First-principles data

The etch step (*Si)2(*SiI)SiI + NH3(g) → (*Si)2(*SiI)Si(NH2) + HI(g) (NH3 replacing I) on Si(100)-(2×1), with one I on each dimer atom (1.18 nm² cell) was studied in HSE06-D3(BJ)//r2SCAN+rVV10 (remark: not checked against measurements; includes the strain of a crowded layer), where its adsorption energy before reaction (negative if bound) equals -0.16 eV, its reaction energy (from the separated reactants to the separated products) equals 0.48 eV, its reaction energy (from the separated reactants to the adsorbed products, before desorption) equals 0.14 eV and its desorption energy of the gaseous product equals 0.35 eV.
The reaction B2H6(g) → BH3* + BH3(g) (dissociative adsorption) at the two atoms of one dimer (bare Ge and bare Ge) on otherwise H-covered Si(001)-2×1, with its top three layers of Ge (2.36 nm² cell) was studied in rev-vdW-DF2//r2SCAN+rVV10 (remark: not checked against measurements), where its adsorption energy before reaction (negative if bound) equals -0.29 eV, its reaction energy (from the separated reactants to the separated products) equals 1.09 eV and its reaction energy (from the separated reactants to the separated products, at the best site found) equals 0.86 eV.
The etch step (*O)SiF3 + CH3F(g) → *OCH3 + SiF4(g) (CH3F breaking the last Si-O back bond; once the site has reacted with 2 HF) on amorphous SiO2 with 4.1 F per nm² (at the Si that starts bonded to F at 1.56, F at 1.57, F at 1.57 and O at 1.60 Å, whose 1.60 Å bond breaks, 1.45 nm² cell) was studied in rev-vdW-DF2//r2SCAN+rVV10 (remark: not checked against measurements; one patch of a glass that a learned potential made; one site of one small amorphous model; the surface is metastable, as it has a lower form), where its adsorption energy before reaction (negative if bound) equals -0.35 eV, its reaction energy (from the separated reactants to the separated products) equals -0.13 eV, its reaction energy (from the separated reactants to the adsorbed products, before desorption) equals -0.03 eV and its desorption energy of the gaseous product equals -0.10 eV.
The etch step (*Ge)SiBr3 + H2O(g) → *GeH + SiBr3(OH)(g) (H2O breaking the last Si-Ge back bond) on Ge(111), with one H on each top Ge atom (1.25 nm² cell) was studied in RPBE//r2SCAN+rVV10 (remark: not checked against measurements), where its adsorption energy before reaction (negative if bound) equals 0.07 eV, its reaction energy (from the separated reactants to the separated products) equals -0.86 eV, its reaction energy (from the separated reactants to the adsorbed products, before desorption) equals -0.71 eV and its desorption energy of the gaseous product equals -0.15 eV.
The reaction O-H* + Ti(OMe)4 → O-Ti(OMe)3* + MeOH (first ligand exchange) on hydroxylated anatase TiO₂(001) with 4.7 terminal OH/nm² (surface supercell of 1.28 nm²) was studied in r2SCAN+rVV10 (remark: not checked against measurements), where its adsorption energy before reaction (negative if bound) equals -2.34 eV, its reaction energy (from the separated reactants to the separated products) equals -1.13 eV, its reaction energy (from the separated reactants to the separated products, at the best site found) equals -1.49 eV, its reaction energy (from the separated reactants to the adsorbed products, before desorption) equals -1.56 eV and its desorption energy of the gaseous product equals 0.43 eV.
Within r2SCAN+rVV10, the reaction O-Ta(NMe2)4* + H2O → O-Ta(NMe2)3(OH)* + HNMe2 (co-reactant's ligand exchange; following O-H* + Ta(NMe2)5 → O-Ta(NMe2)4* + HNMe2; the grafted Ta is bonded to one O of the surface) on hydroxylated α-Al2O3(0001), with 15.3 bridging OH per nm² (1.37 nm² cell) (remark: not checked against measurements) is found to have an adsorption energy before reaction (negative if bound) of -0.67 eV, a reaction energy (from the separated reactants to the separated products) of -0.87 eV, a reaction energy (from the separated reactants to the adsorbed products, before desorption) of -1.35 eV and a desorption energy of the gaseous product of 0.48 eV.
Within rev-vdW-DF2//r2SCAN+rVV10, the reaction N-TiCl3* + N2H4 → N-TiCl2(NHNH2)* + HCl (co-reactant's ligand exchange; following N-H* + TiCl4 → N-TiCl3* + HCl; the grafted Ti is bonded to one N and two NH of the surface) on TiN(111), with a full layer of NH in the places of the next N (surface supercell of 0.93 nm²) (remark: not checked against measurements) is found to have an adsorption energy before reaction (negative if bound) of -0.96 eV, a reaction energy (from the separated reactants to the separated products) of 0.91 eV, a reaction energy (from the separated reactants to the separated products, at the best site found) of 0.51 eV, a reaction energy (from the separated reactants to the adsorbed products, before desorption) of 0.56 eV and a desorption energy of the gaseous product of 0.34 eV.
Within RPBE//r2SCAN+rVV10, the etch step SF6(g) → 3 F (each on 1 Ta) + SF3 (near the surface, with no covalent bond to it), where the SF3 is held as a cation (SF6 breaking its S-F bond) on bare θ-TaN(0001), ending in Ta (0.89 nm² cell) (remark: not checked against measurements; its electronic state is in doubt; the surface is metastable, as it has a lower form) is found to have an adsorption energy before reaction (negative if bound) of 0.16 eV and a reaction energy (from the separated reactants to the product) of -4.54 eV.
Within RPBE//r2SCAN+rVV10, the reaction CCTBA → CO* + C11H10Co2O5* (dissociative adsorption) on clean rhodium (111) surface (surface supercell of 0.99 nm²) (remark: not checked against measurements; its electronic state is in doubt; r2SCAN+rVV10's magnetism here may be an artefact) is found to have an adsorption energy before reaction (negative if bound) of -0.77 eV and a reaction energy (from the separated reactants to the product, at the best site found) of -0.77 eV.
The ligand transfer O* + Htfac → O-H* + tfac* (tfac = trifluoroacetylacetonate), which hands tfac to a top Zr atom (originally bonded to 6 O) on uncovered monoclinic ZrO₂ (1̄11) (cell area 1.33 nm²) was studied in RPBE//r2SCAN+rVV10 (remark: not checked against measurements), where its adsorption energy before reaction (negative if bound) equals 0.28 eV, its reaction energy (from the separated reactants to the product) equals -0.34 eV and its reaction energy (from the separated reactants to the product, in the surface's lowest form found) equals -0.86 eV.
The reaction N-SiI3* + NH3 → N-SiI2(NH2)* + HI (co-reactant's ligand exchange; following N-H* + SiI4 → N-SiI3* + HI; the grafted Si is bonded to one NH of the surface) on β-phase Si₃N₄(0001) at coverages of 6.0 NH₂ nm⁻² and 6.0 NH nm⁻² (simulation cell of area 1.50 nm²) was studied in r2SCAN+rVV10 (remark: not checked against measurements), where its adsorption energy before reaction (negative if bound) equals -0.52 eV, its reaction energy (from the separated reactants to the separated products) equals 0.12 eV, its reaction energy (from the separated reactants to the separated products, at the best site found) equals 0.02 eV, its reaction energy (from the separated reactants to the adsorbed products, before desorption) equals -0.22 eV and its desorption energy of the gaseous product equals 0.34 eV.
Within r2SCAN+rVV10, the reaction TiCl4 → TiCl3* + Cl* (dissociative adsorption) on clean aluminum (111) surface (surface supercell of 1.10 nm²) (remark: not checked against measurements; a structure isn't fully relaxed) is found to have an adsorption energy before reaction (negative if bound) of -1.15 eV.
The reaction GaCl3(g) + NH2* → NH(GaCl2)* + HCl(g) (exchange with a surface group; the two bonds swap partners) at a surface In atom on otherwise clean (101̄0)-oriented InN surface (H on an adjacent N, 1.61 nm² surface cell) was studied in rev-vdW-DF2//r2SCAN+rVV10 (remark: not checked against measurements; the surface rearranged as it relaxed), where its adsorption energy before reaction (negative if bound) equals -3.09 eV and its reaction energy (from the separated reactants to the separated products) equals 0.51 eV.
The reaction AsH3(g) + Cl* → AsH2* + HCl(g) (exchange with a surface group; the molecule's H atom bonds to the surface group's Cl atom, and the rest of the molecule stays on the surface) at a surface Ga atom on otherwise clean (110)-oriented GaAs surface (H on an adjacent As, 1.35 nm² surface cell) was studied in r2SCAN+rVV10 (remark: not checked against measurements), where its adsorption energy before reaction (negative if bound) equals -0.88 eV, its reaction energy (from the separated reactants to the separated products) equals 0.87 eV, its reaction energy (from the separated reactants to the adsorbed products, before desorption) equals 0.49 eV and its desorption energy of the gaseous product equals 0.38 eV.
The reaction B(CH3)3(g) → B(CH3)2* + CH3* (dissociative adsorption) at two neighbouring top atoms (bare C and bare C) on (111) surface of diamond covered with hydrogen except at the reaction site (surface supercell of 0.88 nm²) was studied in rev-vdW-DF2//r2SCAN+rVV10 (remark: not checked against measurements; a structure isn't fully relaxed; its electronic state is in doubt), where its adsorption energy before reaction (negative if bound) equals -0.74 eV and its reaction energy (from the separated reactants to the product) equals -2.46 eV.